At the r2SCAN level, the fcc Rh(111) / 7 atomic planes of N-terminated rock-salt TaN(111) / fcc Rh(111) junction (listed from the bottom up, matched at 4:3:4 surface cells, strained by up to 0.1%, each crystal's close-packed rows turned from the last one's by 30° then 30°, the two leads aligned) (remark: this method missed its lab check; an idealized interface; a layer is distorted or partly rebuilt; counted to the lower form of the bare face; it has moments that may be an artifact) shows a work of adhesion (between the lower Rh and the TaN) of 1.96 J/m² and a work of adhesion (between the TaN and the upper Rh) of 1.94 J/m². At the r2SCAN level, the bcc Mo(110) / 4 atomic planes of W2N (fcc metal with ordered N in half of its octahedral holes)(001) / bcc Mo(110) junction (listed from the bottom up, matched at 8:3:8 surface cells, strained by up to 2.6%, each crystal's close-packed rows turned from the last one's by 8° then 8°) (remark: this method missed its lab check; an idealized interface; a layer is distorted or partly rebuilt; a lower structure may exist) shows a work of adhesion (between the lower Mo and the W2N) of 4.78 J/m². According to r2SCAN, the B20 CoSi(001) / 4 atomic planes of bcc Ta(110) / B20 CoSi(001) junction (stacking sequence from the bottom, 5:12:5 surface-cell match, coherency strain at most 3.2%, relative azimuthal rotation of close-packed rows between neighbours 8° then 8°) (remark: this method missed its lab check; an idealized interface) has a work of adhesion (between the lower CoSi and the Ta) of 3.92 J/m².